r²SCAN gives the (101) facet of TiRh$_4$Zn$_2$Al (P4/mmm) (terminated by 2 Zn, with 2 Rh beneath) a work function of 4.3 eV.

r²SCAN gives the (110) facet of MgNi$_2$Sn (Fm$\bar{3}$m) (MgNi$_2$Sn-terminated, with MgNi$_2$Sn beneath) a work function of 4.2 eV.

r²SCAN predicts that the (112) surface of NdRh2B2C (I4/mmm) (ending in B over NdRh2C) has a work function of 4.1 eV.

r²SCAN gives the (10$\bar{1}$1) facet of CaSc$_2$S$_3$ (P$\bar{3}$m1) (terminated by half a plane of Ca, with S beneath) a work function of 1.9 eV.

r²SCAN gives the (001) facet of Pd$_5$SnSi (P4/mmm) (PdSn-terminated, with 2 Pd beneath) a work function of 4.3 eV.

r²SCAN gives the (110) facet of La$_2$Sc$_2$O$_5$ (Imma) (LaO-terminated, with O beneath) a work function of 2.6 eV.

r²SCAN gives the (010) facet of Nd$_3$Ni$_2$Sn$_7$ (Cmmm) (terminated by 2 Sn, with Ni beneath) a work function of 4.8 eV.

r²SCAN predicts that the (100) facet of TbIrSi (Pnma) (Ir-terminated, with Si beneath) has a work function of 5.1 eV.

r²SCAN gives the (111) surface of A15 Mo3Pt (Pm-3n) (ending in 3 Mo over Pt) a work function of 4.3 eV.

r²SCAN predicts that the (101) facet of Ba$_2$NiO$_4$ (I4/mmm) (O-terminated, with Ba beneath) has a work function of 4.5 eV.

r²SCAN gives the (11$\bar{2}$0) facet of Chevrel-phase TbMo$_6$S$_8$ (terminated by half a plane of S, with half a plane of S and Mo beneath) a work function of 5.2 eV.

r²SCAN gives the (10$\bar{1}$0) facet of SrAl$_2$Si$_2$ (P$\bar{3}$m1) (terminated by half a plane of Sr, with AlSi beneath) a work function of 2.5 eV.

r2SCAN+rVV10 gives the (111) facet of ordered InSb$_{0.75}$As$_{0.25}$ (P$\bar{4}$3m) (In-terminated, with Sb$_3$As beneath) a work function of 4.7 eV.

r²SCAN gives the (100) facet of Heusler ScNi$_2$Al (terminated by 2 Ni, with ScAl beneath) a work function of 4.5 eV.

r²SCAN gives the (101) surface of Sr2NiPt3Al4 (P-4m2) (ending in 2 Sr over PtAl) a work function of 2.1 eV.

r²SCAN gives the (100) facet of Hf$_2$ZrAl (P4/mmm) (HfZr-terminated, with HfAl beneath) a work function of 4.1 eV.

r²SCAN gives the (010) facet of δ-TaNi$_3$ (TaNi-terminated, with 2 Ni beneath) a work function of 3.8 eV.

r²SCAN predicts that the (100) facet of PdSe (palladium monoselenide) (P4$_2$/m) (terminated by 2 Se, with Pd beneath) has a work function of 5.9 eV.

r²SCAN gives the (031) facet of TaIr$_2$Ge$_2$ (Pnnm) (Ir$_2$Ge-terminated, with Ta beneath) a work function of 4.7 eV.

r²SCAN predicts that the (100) facet of DyZn$_{12}$ (I4/mmm) (terminated by half a plane of Zn, with DyZn$_4$ beneath) has a work function of 4.3 eV.

r²SCAN gives the (001) facet of CaB$_4$ (calcium tetraboride) (P4/mbm) (terminated by half a plane of Ca, with B beneath) a work function of 2.9 eV.

r²SCAN predicts that the (10-10) surface of CrN (P-6m2) (ending in Cr over N) has a work function of 4.2 eV.

r²SCAN gives the (100) facet of YCu$_4$In (F$\bar{4}$3m) (terminated by half a plane of Y, with 2 Cu beneath) a work function of 3.0 eV.

r2SCAN+rVV10 gives the (100) facet of Ag$_3$SbTe$_4$ (C2/m) (AgSbTe$_2$-terminated, with Ag$_2$Te$_2$ beneath) a work function of 4.8 eV.

r²SCAN gives the (11-21) surface of YRhSn (P-62m) (ending in RhSn over Y) a work function of 4.2 eV.

r²SCAN predicts that the (010) facet of W$_5$Mo (Cmmm) (WMo-terminated, with 2 W beneath) has a work function of 4.7 eV.

r²SCAN gives the (001) facet of Y$_4$Ni$_3$Cu (Pmm2) (Y-terminated, with Ni beneath) a work function of 3.0 eV.

r²SCAN predicts that the (100) facet of YZn$_3$ (Pnma) (Zn-terminated, with Zn beneath) has a work function of 4.0 eV.

r²SCAN predicts that the (001) surface of CaCo2Ga3 (Cmcm) (ending in 2 Co over CaGa3) has a work function of 3.6 eV.

r²SCAN predicts that the (101) facet of ordered ZnSn$_{0.5}$Si$_{0.5}$As$_2$ (I$\bar{4}$) (terminated by half a plane of Zn, with As beneath) has a work function of 4.8 eV.

r²SCAN predicts that the (110) surface of Ca4InO5 (I4/m) (ending in half a plane of InO over CaO) has a work function of 3.4 eV.

r²SCAN gives the (10-12) surface of Sc2MgZn3 (P-3m1) (ending in Sc2MgZn3 over Sc2MgZn3) a work function of 3.9 eV.